DFT results

Compound & Space group & Case & Functional & Remark & Surface energy [J m⁻²] \\
\hline
Ca$_3$HfZr$_2$N$_6$ & C2/m & (100) surface, 14.1 Å slab & DFT-LDA & doubtful: it includes the strain energy of another functional's geometry & 1.22 \\
TeO$_2$ & Ima2 & (100) surface, 10.4 Å slab & HISS & doubtful: it includes the strain energy of another functional's geometry & 0.42 \\
V$_2$Mo$_3$Cr$_4$ & P$\bar{3}$m1 & (10$\bar{1}$0) surface, 7.3 Å slab & HSEsol & doubtful: it includes the strain energy of another functional's geometry & 3.79 \\
ScBiS$_3$ & P2$_1$/m & (100) surface, 6.1 Å slab & optB86b-vdW & doubtful: it includes the strain energy of another functional's geometry & 0.48 \\
K2Li2SnTe4 & Fmm2 & (110) surface, 8.6 Å film & GGA-PBEsol & - & 0.23 \\
Ti$_4$InGeC$_2$ & P$\bar{6}$m2 & (11$\bar{2}$0) surface, 7.7 Å slab & N12 & doubtful: it includes the strain energy of another functional's geometry & 2.41 \\
Cu2ZrTe3 & C2/m & (001) surface, 21.4 Å film & r²SCAN+D3(BJ) & - & 0.55 \\
Sr$_2$Zn$_3$O$_5$ & Immm & (010) surface, 8.4 Å slab & DFT-LDA & doubtful: it includes the strain energy of another functional's geometry & 1.14 \\
Cd$_2$Hg$_2$ZnSe$_5$ & I$\bar{4}$m2 & (100) surface, 6.4 Å slab & GGA-PBEsol & - & 0.32 \\
Ag$_2$Al$_2$SSe$_3$ & C2 & (100) surface, 16.3 Å slab & SCAN & doubtful: it includes the strain energy of another functional's geometry & 0.77 \\
Ir$_4$Pt$_5$ & I4/mmm & (100) surface, 16.5 Å slab & HSE & doubtful: it includes the strain energy of another functional's geometry & 2.25 \\
TiNb5 & Cmmm & (100) surface, 6.9 Å film & PET-MAD-S 1.6 (machine-learned potential) & - & 2.16 \\
RbKBrI & P4/mmm & (110) surface, 3.5 Å slab & GGA-PBEsol & - & 0.11 \\
Sc$_5$RhAu$_4$ & P4/mmm & (110) surface, 4.7 Å slab & DFT-LDA & doubtful: it includes the strain energy of another functional's geometry & 1.55 \\
IrRhCoNi & R3m & (11$\bar{2}$0) surface, 3.9 Å slab & MACE-MPA-0 (machine-learned potential) & - & 2.36 \\
CaSn$_4$Se$_6$ & Cmm2 & (100) surface, 8.7 Å slab & rMS-RPBEl & doubtful: it includes the strain energy of another functional's geometry & 0.12 \\
Pd6Ge2S & P-62m & (10-10) surface, 6.0 Å film & HSE & doubtful: it includes the strain energy of another functional's geometry & 1.38 \\
CuZnGaSe$_3$ & Cm & (010) surface, 5.9 Å slab & r²SCAN+rVV10 & doubtful: it includes the strain energy of another functional's geometry & 0.56 \\
SrCaAg & I4mm & (100) surface, 9.5 Å slab & PBEsol+D3(BJ) & doubtful: it includes the strain energy of another functional's geometry & 0.87 \\
Ru$_2$CoCu & P$\bar{6}$m2 & (11$\bar{2}$0) surface, 3.9 Å slab & GGA-PBEsol & - & 2.87 \\
InAl$_4$P$_4$As & R3m & (11$\bar{2}$0) surface, 4.0 Å slab & GGA-PBEsol & - & 0.71 \\
Au$_3$In$_5$Sn & Imm2 & (100) surface, 9.2 Å slab & GGA-PBEsol & - & 0.69 \\
β-Nb$_2$C & - & (10$\bar{1}$0) surface, 6.2 Å slab & r²SCAN+SOC & doubtful: it includes the strain energy of another functional's geometry & 3.07 \\
TlPtAsO6 & P312 & (11-20) surface, 7.6 Å film & SevenNet-l3i5 (machine-learned potential) & - & 1.00 \\
BaMg$_2$Bi$_2$ & I4/mmm & (101) surface, 17.6 Å slab & AM05 & doubtful: it includes the strain energy of another functional's geometry & 0.53 \\
MgPbSe$_2$ & C2/m & (100) surface, 16.2 Å slab & r²SCAN & - & 0.60 \\
WRu$_3$ & I4/mmm & (100) surface, 5.7 Å slab & r²SCAN+SOC & - & 3.40 \\
Mg$_5$AgSn$_4$ & P4/mmm & (110) surface, 7.0 Å slab & WC & doubtful: it includes the strain energy of another functional's geometry & 0.67 \\
Rh$_2$Pt$_3$ & I4/mmm & (001) surface, 9.7 Å slab & AM05 & doubtful: it includes the strain energy of another functional's geometry & 2.28 \\
InGa$_3$AlSb$_5$ & Cm & (010) surface, 4.4 Å slab & HSE & - & 0.42 \\
TiCuSn$_4$ & P4/mcc & (101) surface, 8.4 Å slab & optPBE-vdW & doubtful: it includes the strain energy of another functional's geometry & 0.65 \\
ScRu$_2$P$_2$ & I4/mmm & (100) surface, 7.9 Å slab & r²SCAN & - & 2.05 \\